Computed values

With r2SCAN, from the optical spectrum, we obtain for NiBeSi (space group #62) a plasma energy of the free electrons of 4.42 eV.
Calculations on Bi4Sc2In6Ga4O21 (space group #8) (wavelength: 633, thickness: 10) with r2SCAN, from the optical spectrum yield a plasma energy of the free electrons of 3.96 eV.
Calculations on Ca3NdTbTe2Se3 (space group #160) with r2SCAN+rVV10, from the optical spectrum yield a plasma energy of the free electrons of 1.57 eV.
With r2SCAN, from the optical spectrum, we obtain for Ru7IrO16 (space group #71) a plasma energy of the free electrons of 2.30 eV.
Calculations on Ba2MnTe6 (space group #38) (wavelength: 633, thickness: 10) with r2SCAN+rVV10, from the optical spectrum yield a plasma energy of the free electrons of 5.61 eV.
Calculations on cubic Laves phase MgCu2 (wavelength: 800, thickness: 10) with PBEsol, from the optical spectrum yield a plasma energy of the free electrons of 7.44 eV.
Calculations on TaVMn2 (space group #225) with r2SCAN, from the optical spectrum yield a plasma energy of the free electrons of 3.68 eV.
Calculations on KTe2 (space group #71) with r2SCAN, from the optical spectrum yield a plasma energy of the free electrons of 6.87 eV.
With PBEsol, from the optical spectrum, we obtain for Ta2Zn3Al14Ge (space group #166) (wavelength: 633, thickness: 10) a plasma energy of the free electrons of 4.40 eV.
With r2SCAN, from the optical spectrum, we obtain for Y5Ge13 (space group #67) (wavelength: 633, thickness: 10) a plasma energy of the free electrons of 3.74 eV.
With r2SCAN, from the optical spectrum, we obtain for Y4BiTe3 (space group #221) a plasma energy of the free electrons of 4.83 eV.
Calculations on RhTe2 (rhodium ditelluride) (space group #166) with r2SCAN, from the optical spectrum yield a plasma energy of the free electrons of 4.16 eV.
With r2SCAN, from the optical spectrum, we obtain for Sr2Te5Cl2 (space group P21/c) a plasma energy of the free electrons of 5.56 eV.
With r2SCAN, from the optical spectrum, we obtain for Rh3Te4 (space group #194) a plasma energy of the free electrons of 3.32 eV.
Calculations on ScCu3Ga2 (space group #164) with r2SCAN, from the optical spectrum yield a plasma energy of the free electrons of 5.85 eV.
Calculations on In3O4 (space group #227) with r2SCAN, from the optical spectrum yield a plasma energy of the free electrons of 3.08 eV.